First-principles data

r²SCAN gives NiPt8 in I4/mmm, tetragonal a DOS at EF with SOC of 1.39 per eV per atom and a cohesive energy Ec including the spin-orbit interaction of 5.12 eV/atom.